compound  case  method  remark  Hf 4f7/2 core-level binding energy (CLBE, from the surface's pre-adsorption vacuum level, aligned to one measured peak) [eV]
hydroxylated m-HfO2(001) slab with 7.6 bridge-bonded OH per nm² of surface  Hf atom (in C6H18HfN3; bonded to 3 N, and to 3 O of the surface) of the adsorbed product of the step O-H* + Hf(NMe2)4 → O-Hf(NMe2)3* + HNMe2, coverage 0.95 per nm²  r2SCAN ΔSCF on r2SCAN+rVV10 geometries  its lab check passed, but had no case like this; its calibration, in a metal, may not carry over; the product may have lower forms; less sure for a transition metal in a compound  20.58